Q: What does r2SCAN+rVV10 give for the band of the Ru-C stretch of CH bonded to two C and Ru (mixed with the skeletal bend at CH bonded to two C and Ru; one mode per cell) at the reacting site after the step C5H5* → C5H4* + H* (earlier: Cp is adsorbed alone) on uncovered (0001) face of ruthenium (1.0 nm² surface cell) (remark: such values missed their lab check in r2SCAN+rVV10; the product may have lower forms)?
A: The ω_harm is 382 cm⁻¹ and the harmonic frequency ω of the deuterated analog (D for H) is 367 cm⁻¹.